Q: What does PBEsol give for orthorhombic Cd3MnTe4 (#25)?
A: The energy of formation is -0.27 eV/atom.

Q: What does rigid-ion Morse (force field) give for orthorhombic MgSn2O5 (#63) (+2% [010] uniaxial strain)?
A: The energy relative to the unstrained cell is 3.187 meV/atom and the uniaxial stress, positive in tension is 3.934 GPa.

Q: What does PBE give for monoclinic HfZrNb2O8 (#10)?
A: The lattice constant a is 6.183 Å, the lattice constant b is 3.570 Å, the lattice constant c is 6.197 Å, the density is 7.510 g/cm³, the mean distance to the nearest neighbour is 2.175 Å and the β of the conventional cell is 109.4 °.

Q: What does PBE give for trigonal Ga2AlBAs4 (#156)?
A: The computed band gap is 0.00 eV.

Q: What does PBE give for trigonal Ti3Ta3Al2C4 (#164) (ε_biax = +0.8% in the (11-20) plane)?
A: The lattice constant c is 19.09 Å, the density is 8.223 g/cm³, the mean distance to the nearest neighbour is 2.277 Å, the shortest distance from C to its first shell of neighbours is 2.088 Å, the longest distance from C to its first shell of neighbours is 2.237 Å and the strain normal to the (11-20) plane is -0.375 %.

Q: What does PBEsol give for Ga5PAs3Sb (Cm)?
A: The energy of formation is -0.27 eV/atom.

Q: What does PBEsol give for perovskite RbFeF3 (remark: not the ground state)?
A: The energy of formation is -2.26 eV/atom.

Task: estimate the r²SCAN result for hexagonal VHI (#194) (at p = 2 GPa).
Answer: density of states within about 0.2 eV of the Fermi level 0.818 states/eV per atom, spin polarisation near the Fermi level 100 % and largest spin moment on one atom 2.602 μB

Task: estimate the PBEsol result for cubic MgLiSn (#216).
Answer: lowest optical phonon at the zone centre (negative if imaginary) 155.7 cm⁻¹

Q: What does MACE-MPA-0+D3(BJ) (machine-learned potential) give for TlInP2 (R3m) (-2% biaxial strain in the (11-20) plane)?
A: The lowest optical phonon at the zone centre (negative if imaginary) is 37.84 cm⁻¹.

Q: What does Stillinger-Weber (force field) give for Zn2SeTe (R3m) (+1.5% biaxial strain in the (0001) plane)?
A: The volume is 26.1 Å³/atom.

Q: What does LDA+SOC give for B2 CuZr (ε_biax = +1% in the (111) plane)?
A: The mean Fermi velocity is 2.970 10⁵ m/s.